Simulation summary

AM05 predicts that In substituting for Ge in GeSi11 (R3) (1 in 4) (remark: doubtful: it includes the strain energy of another functional's geometry) has a substitution energy E_sub of 1.16 eV.

r²SCAN+D3(BJ)-ATM gives Ge_Ga in defect stannite ZnGa2Se4 (1 in 10) a substitution energy E_sub of 1.98 eV.

DFT (PBEsol) gives Si substituting for Sb in Mg2RhNiSb2 (C2/c) (1 in 8) a substitution energy E_sub of 0.00 eV.

r²SCAN+SOC predicts that Se_As in orthorhombic AgAsS (Pnma, orthorhombic) (1 in 8) (remark: doubtful: it includes the strain energy of another functional's geometry) has a substitution energy E_sub of 0.81 eV.